Simulation summary

* cubic Bi12O16(AsO4) (I23, #197): DFT (r2SCAN) As–O nearest-neighbor distance 1.70 Å, Bi–O nearest-neighbor distance 2.11 Å
* C20H13ClO2S (P-1): r2SCAN+rVV10 shifted to the HSE06 gap refractive index n (λ → ∞) 1.91, high-frequency relative permittivity 3.66, n(589 nm) 2.01, static electronic birefringence 0.472, birefringence (λ = 589 nm) 0.604, Abbe number V_d 11
* cubic VCrRuGa (F-43m, #216): DFT (r2SCAN) absorptive part of the interband relative permittivity at 3 eV 30, absorptive part of the interband relative permittivity at 5 eV 9.5
* tetragonal CaPdGa2Ge (I4mm, #107): DFT (r2SCAN) rigidity modulus 33.9 GPa, Young's modulus E 89.2 GPa, Poisson's ratio (μ) 0.32, D_calc 6.24 g/cc, bulk modulus 78.1 GPa, A_U 0.27
* triclinic LiTi8O16 (P1, #1): r2SCAN+U opposite-spin valence band edge below the VBM 2.54 eV, absolute difference between majority- and minority-spin CBM energies 0.02 eV
* monoclinic Hf2ZrPd4As4 (Pm, #6): DFT (r2SCAN) N(E_F) 0.087 per eV per atom
* hexagonal Mg7Zr (P-6m2, #187): DFT (r2SCAN) absorptive part of the interband relative permittivity at 0.5 eV 105, absorptive part of the interband relative permittivity at 0.75 eV 58, absorptive part of the interband relative permittivity at 1 eV 44, absorptive part of the interband relative permittivity at 1.25 eV 33, absorptive part of the interband relative permittivity at 1.5 eV 31, absorptive part of the interband relative permittivity at 2 eV 18
* triclinic C4H6O2S4 (P-1, #2): DFT (r2SCAN) E_g (r2SCAN, no SOC) 3.68 eV
* orthorhombic SrNiUSe3 (Cmcm, #63): DFT (r2SCAN) calculated energy gap 0.3 eV
* rhombohedral Y8GeSi3Te4 (R-3m, #166): r2SCAN+rVV10 ε′(633 nm) 5.7, imaginary part of the dielectric constant at a wavelength of 633 nm 11
* NiPd (Cmcm): DFT (r2SCAN) number of 3d electrons per nickel atom in filled states 8.7, Ni 3d-band center vs. E_F (occupied states) -1.97 eV, number of 4d electrons per palladium atom in filled states 9.3, Pd 4d-band center vs. E_F (occupied states) -3.04 eV
* Ca3ThPu2N6 (C2/m): r2SCAN shifted to the HSE06 gap n (λ = 589 nm, E at 37° to c) 2.35, real part of the refractive index at 589 nm with the electric field 24° off the a axis 2.66, real part of the refractive index for E ∥ b at 589 nm 3.23
* MoNi2Ru (I-4m2): DFT (r2SCAN) formation energy from the elements 0.0 eV/atom
* C17H18N4S (P-1): r2SCAN+rVV10 H–N nearest-neighbor distance 1.02 Å, C–H nearest-neighbor distance 1.08 Å, C–N nearest-neighbor distance 1.29 Å, d_NN(C–C) 1.38 Å, C–S nearest-neighbor distance 1.68 Å
* MgPd4Au4 (I4/mmm): DFT (r2SCAN) d_NN(Au–Au) 2.81 Å, Mg–Pd nearest-neighbor distance 2.81 Å
* tetragonal Ba2ErCu3O6 (P4/mmm, #123): DFT (r2SCAN) (remark: 4f levels left out; 4f moments left out) band gap pressure coefficient 53.3 meV/GPa, calculated dE_g/d ln V -5.13 eV, calculated V(∂E_g^dir/∂V) -6.53 eV, logarithmic derivative of the magnetic moment with respect to volume 0.01, bulk modulus 96.3 GPa
* rhombohedral Ba3SmInS6 (R-3c, #167): r2SCAN+rVV10 shifted to the HSE06 gap refractive index n (λ → ∞) 2.34, high-frequency relative permittivity 5.46, n(589 nm) 2.46, static electronic birefringence 0.089, birefringence (λ = 589 nm) 0.117, Abbe number V_d 15
* orthorhombic BaVO3 (C2221, #20): r2SCAN+U band gap pressure coefficient -46.7 meV/GPa, calculated dE_g/d ln V 5.69 eV, calculated V(∂E_g^dir/∂V) 6.44 eV, logarithmic derivative of the magnetic moment with respect to volume 0.16, bulk modulus 122 GPa
* tetragonal Ca2NiPdN (P4/mmm, #123): DFT (r2SCAN) V_zz(Ca) -4.52 ×10²¹ V/m², electric field gradient asymmetry η at the calcium nucleus 0.35, magnitude of e²qQ/h at the Ca site 4.46 MHz, Ca NQR frequency ν_NQR (highest line) 0.945 MHz, V_zz(Ni) -3.12 ×10²¹ V/m², electric field gradient asymmetry η at the nickel nucleus 0.00
* monoclinic Ba2YMg2Bi4 (C2/m, #12): r2SCAN+rVV10 unscreened plasma energy of the conduction electrons 2.34 eV, lowest bare plasma energy over all polarisations 0.46 eV, lowest-energy plasmon 10.62 eV, solar absorptance α_s (opaque) 59 %, daylight transmission at 10 nm thickness 29 %, width of the hyperbolic region 0.62 eV
* cubic UCu5 (F-43m, #216): DFT (r2SCAN) mean Bader atomic volume of uranium 19.6 Å3, mean Bader atomic volume of copper 13.4 Å3
* orthorhombic LiAlS3O6Cl4 (Pnma, #62): r2SCAN+rVV10 formation energy from the elements -1.5 eV/atom
* trigonal Sr10(AsO4)6S (P-3, #147): DFT (r2SCAN) V_zz(As) 1.63 ×10²¹ V/m², electric field gradient asymmetry η at the arsenic nucleus 0.92, magnitude of e²qQ/h at the As site 12.3 MHz, As NQR frequency ν_NQR (highest line) 6.96 MHz, V_zz(S) 4.12 ×10²¹ V/m², electric field gradient asymmetry η at the sulfur nucleus 0.00
* tetragonal HfNbGa (P4/nmm, #129): DFT (r2SCAN) number of 4p electrons per gallium atom in filled states 2.4, Ga 4p-band center vs. E_F (occupied states) -2.31 eV
* monoclinic CoGa2TeO6 (C2/c, #15): r2SCAN+U abs(m_spin) on Co (SOC) 2.59 μB
* NiOCl (Pmmn): hybrid DFT (HSE06) calculated energy gap 0.0 eV
* hexagonal Mn7B3 (P63mc, #186): DFT (r2SCAN) volume per atom 10 A^3/atom
* triclinic CoCr2Ti3(PO4)6 (P1, #1): r2SCAN+U hole effective mass at 5° from [101] 5.0 m₀, hole effective mass at 4° from [10−1] 44 m₀
* MnNp2N3 (Immm): DFT (r2SCAN) formation energy from the elements -1.4 eV/atom
* triclinic CuHgF3 (P-1, #2): hybrid DFT (HSE06) calculated lowest direct bandgap 3.66 eV, calculated band gap in the presence of spin-orbit coupling 3.53 eV
* MnF4 (C2/c): r2SCAN+U+rVV10 VB1–VB2 splitting in the spin channel of the VBM 0.00 eV
* monoclinic MnF3 (P21/c, #14): r2SCAN+U Mn–F nearest-neighbor distance 1.83 Å